Simulation summary

Q: What does ωB97X-D3(BJ) give for the transition state of the gas-phase protolysis Ti(CH3O)3F + CH3OH → Ti(CH3O)4 + HF (singlet path)?
A: The bond-breaking Ti···F distance is 2.28 Å, the Mayer bond order (MBO) of the Ti–F bond being broken is 0.36, the bond-breaking H···O distance is 1.23 Å, the Mayer bond order (MBO) of the H–O bond being broken is 0.42, the bond-forming Ti···O distance is 1.97 Å and the Mayer's bond order for the nascent titanium-oxygen bond is 0.62.